Sm2GeSb [Cmcm], (010) surface | r²SCAN | E_vac − E_F 4.26 eV
(0001) Zr₅As₃O surface [No. 193] | r²SCAN | E_vac − E_F 2.95 eV
(013) WV surface [No. 74] | r²SCAN | E_vac − E_F 3.79 eV
(151) Ni₈P surface [No. 65] | LDA | E_vac − E_F 5.45 eV
(0001) Sn₄Pb₂Cu₅ surface [No. 164] | r2SCAN+rVV10 | E_vac − E_F 4.07 eV
(110) AlZnNbGe surface [No. 119] | GGA-PBEsol | E_vac − E_F 4.20 eV
(010) CoFeTaTiAs₂ surface [No. 25], spin polarisation off | r²SCAN | E_vac − E_F 4.06 eV
(001) Au₂Mo₃Ta surface [No. 11] | r²SCAN | E_vac − E_F 4.67 eV
(041) CdHf surface [No. 63] | GGA-PBEsol | E_vac − E_F 3.79 eV
(011) B19 IrW surface [No. 51] | r²SCAN | E_vac − E_F 4.74 eV
TbGa3 [P63/mmc], (10-11) surface | r²SCAN | E_vac − E_F 4.15 eV
(011) Sn₂Zr₆C surface [No. 14] | r²SCAN | E_vac − E_F 4.06 eV
(101) Ir₃LiO₆ surface [No. 58] | r²SCAN | E_vac − E_F 4.00 eV
(100) ReSc₃C₄ surface [No. 71] | r²SCAN | E_vac − E_F 3.39 eV
(10-11) Ir₂Si surface [No. 166] | r²SCAN | E_vac − E_F 4.88 eV
(110) Re₃Si₄Te₃ surface [No. 229] | r2SCAN+rVV10 | E_vac − E_F 4.88 eV
TiNbN2 [R-3m], (10-14) surface | GGA-PBEsol | E_vac − E_F 3.09 eV
(10-10) Ir₂La₄O₉ surface [No. 150] | r²SCAN | E_vac − E_F 4.31 eV
(0001) Hf₃Li₂N₄ surface [No. 194] | r²SCAN | E_vac − E_F 2.59 eV
(111) W₄TaGeB₂ surface [No. 140] | r²SCAN | E_vac − E_F 4.30 eV
Co5Pt4Ga3 [C2/m], (221) surface | r²SCAN | E_vac − E_F 4.88 eV
(114) RuV₂ surface [No. 139] | r²SCAN | E_vac − E_F 4.00 eV
(331) Ga₂Ir surface [No. 225] | r²SCAN | E_vac − E_F 4.55 eV
FeAl₃ (iron trialuminide) [No. 136], (111) surface plane, spin polarisation off | r²SCAN | E_vac − E_F 4.24 eV
Y2Pd [I4/mcm], (211) surface | r²SCAN | E_vac − E_F 3.28 eV
TiPt2Zn [P4/mmm], (211) surface | r²SCAN | E_vac − E_F 4.45 eV
(101) Fe₄N₃ surface [No. 139] | r²SCAN | E_vac − E_F 4.60 eV
NiRhBi4 [P21/c], (010) surface, no spin | r2SCAN+rVV10 | E_vac − E_F 3.93 eV
(310) Al₃Co₇ surface [No. 12] | r²SCAN | E_vac − E_F 4.70 eV
(310) half-Heusler SnGaLi surface [No. 216] | r²SCAN | E_vac − E_F 3.70 eV
Pd8Ge [I4/mmm], (100) surface | r²SCAN | E_vac − E_F 4.87 eV
V4Mo3Tc [Pmmm], (012) surface | r²SCAN | E_vac − E_F 4.23 eV